Crystal  Space group  Method  net magnetization [μB/atom]
potassium lead tin hydride KPbSnH  P3m1, No. 156  r2SCAN+rVV10  0.00
lithium calcium arsenide LiCaAs  Pnma, No. 62  r2SCAN+rVV10  0.00
cesium thallium bismuth sulfide CsTlBi2S4  R-3m, No. 166  r2SCAN+rVV10  0.00
GaPO4  P2_1/c, No. 14  r2SCAN meta-GGA  0.00